{"compound": "Rh2Ni3", "system": "(0001) film, about 10 Å thick ({111} on the underlying cubic axes)", "method": "HISS", "DOS near EF (about ±0.2 eV) [states/eV per atom]": 0.378, "near-EF spin polarization [%]": -26.50, "maximum atom-resolved spin moment [μB]": 1.041}
{"compound": "Ga2Mg", "space_group": "I4/mmm", "system": "(110)-oriented surface, 4.3 Å thick film", "method": "GAM", "WF [eV]": 4.01}
{"compound": "Ga3Zr7Hf3Sb3", "space_group": "P-62m", "system": "neutral point defect Hf(Zr) (15-fold site), periodic cell with 32 atoms", "method": "HSEsol", "DOS near EF (about ±0.4 eV) [states/eV per atom]": 0.433}
{"compound": "Hg3SSe2", "space_group": "Cmc21", "system": "(100) surface, 6.4 Å film", "method": "r2SCAN meta-GGA", "calculated energy band gap [eV]": 1.41}
{"compound": "LuYN2", "space_group": "P-3m1", "method": "PET-OMAD-S (machine-learned potential)", "Voigt–Reuss–Hill shear modulus [GPa]": 126.2, "modulus of elasticity (Hill average) [GPa]": 308.4, "elastic tensor component C11 [GPa]": 355.6, "elastic tensor component C12 [GPa]": 111.6, "elastic tensor component C13 [GPa]": 97.25, "elastic tensor component C33 [GPa]": 337.5}
{"compound": "UH2O4", "space_group": "Cmce", "system": "Nb substituting for U, 1 in 8", "method": "HSE06 hybrid DFT", "calculated maximum gap around the Fermi energy [eV]": 2.749, "calculated HOMO-LUMO gap [eV]": 0.956, "total spin moment per cell [μB]": 1, "maximum atom-resolved spin moment [μB]": 0.462}
{"compound": "Cd2MgSeTe2", "space_group": "P1", "method": "TM", "calculated maximum gap around the Fermi energy [eV]": 1.231, "calculated HOMO-LUMO gap [eV]": 1.231}
{"compound": "GaTeSiAs", "space_group": "P3m1", "system": "nanosheet, thickness of 4 layers", "method": "GAM", "remark": "doubtful", "calculated energy band gap [eV]": 0.29}
{"compound": "ordered In0.25Ga0.5Al0.25Sb", "space_group": "P-42m", "system": "neutral point defect V(In), periodic cell with 32 atoms", "method": "HSE06 hybrid DFT", "calculated maximum gap around the Fermi energy [eV]": 0.473, "calculated HOMO-LUMO gap [eV]": 0.000}
{"compound": "Al2Au4ScMg", "space_group": "R-3m", "system": "neutral point defect Al(Au) (next to 4 Al, 6 Au, 3 Mg and 1 Sc), periodic cell with 32 atoms", "method": "r2SCAN meta-GGA", "average nearest-neighbor outward relaxation at the defect site [Å]": -0.042, "maximum change in position of a host atom [Å]": 0.255}
{"compound": "Be4Si3CN8", "space_group": "C2", "method": "r2SCAN meta-GGA", "directionally averaged hole effective mass (harmonic mean) [m₀]": 0.706, "E_mix (ref. BeCN2 and BeSiN2, both I-42d) [meV atom⁻¹]": 67.12}
{"compound": "ZnYAsO", "space_group": "R-3m", "system": "(11-20)-oriented surface, 5.9 Å thick film", "method": "DFT-LDA", "electron affinity [eV]": 3.28}